Compound  Space group  Case  Theory  Remark  Result
GeSb2Te4  R3m  -  r2SCAN+rVV10  -  a-axis length 4.227 Å; lattice parameter c 42.91 Å
monoclinic Sc4Sb2AsTe  P2/m  Co on the As site, 1 in 4  r2SCAN  -  a-axis length 7.081 Å; unit cell dimension b 4.103 Å; lattice parameter c 7.059 Å; average distance from the dopant site to its 6 nearest neighbors 2.593 Å; per-atom volume change ΔV/V0 -0.082 %
tetragonal InAl2BN4  P-42m  -  HSE06  -  a-axis length 4.367 Å; lattice parameter c 4.265 Å
Sn4SeTe3  P2/c  As substituting for Se, 1 in 4  r2SCAN  doubtful: the cells may differ in a second way, such as a distortion that only some of them made, so their differences needn't come from the stated change  a-axis length 7.671 Å; unit cell dimension b 9.043 Å; lattice parameter c 7.657 Å; average distance from the dopant site to its 6 nearest neighbors 2.960 Å; per-atom volume change ΔV/V0 0.737 %
anti-CdI2-type dititanium oxide  -  Au on the Ti site, 5.56% Au  r2SCAN  -  a-axis length 2.958 Å; lattice parameter c 4.873 Å; average distance from the dopant site to its 3 nearest neighbors 2.587 Å; per-atom volume change ΔV/V0 1.692 %
zeta′-Au5Sn  -  Re on the Au site (next to 10 Au and 2 Sn), 1 in 20  r2SCAN  -  a-axis length 5.159 Å; lattice parameter c 14.25 Å; average distance from the dopant site to its 12 nearest neighbors 2.903 Å; per-atom volume change ΔV/V0 -0.838 %
monoclinic Cd2Sn4Zn2O7N  Cm  middle pair  r2SCAN+D3(BJ)  -  a-axis length 9.531 Å; unit cell dimension b 13.27 Å; lattice parameter c 8.908 Å; minimum N–N separation 3.971 Å
trigonal Cd3HgS2Te2  P3m1  -  HSE06  -  a-axis length 4.401 Å; lattice parameter c 14.43 Å; ρ 5.880 g/cm³; mean nearest-neighbour distance 2.629 Å; separation of the closest pair of atoms 2.545 Å
tetragonal Zr3Pd4Sb4  I-42m  -  HSE06  -  a-axis length 6.319 Å; lattice parameter c 12.47 Å; ρ 7.911 g/cm³; mean nearest-neighbour distance 2.704 Å; average distance between Zr and its 4 nearest neighbours 2.697 Å
orthorhombic Pd7InGe2  Fmmm  Sb on the Ge site, 1 in 6  r2SCAN  -  a-axis length 5.733 Å; unit cell dimension b 5.732 Å; lattice parameter c 20.07 Å; average distance from the dopant site to its 8 nearest neighbors 2.607 Å; per-atom volume change ΔV/V0 1.865 %
tetragonal BaBr2F8 (barium tetrafluorobromate)  I-4  O on the F site (site 2 of 4), 1 in 32  PBEsol  -  a-axis length 9.666 Å; lattice parameter c 8.172 Å; mean nearest-neighbor distance dNN of the dopant site 1.679 Å; per-atom volume change ΔV/V0 0.341 %
Y6BiSe5  C2/m  Cl substituting for Se (site 2 of 3), 1 in 15  r2SCAN  -  a-axis length 7.162 Å; unit cell dimension b 12.43 Å; lattice parameter c 7.214 Å; average distance from the dopant site to its 6 nearest neighbors 3.127 Å; per-atom volume change ΔV/V0 0.225 %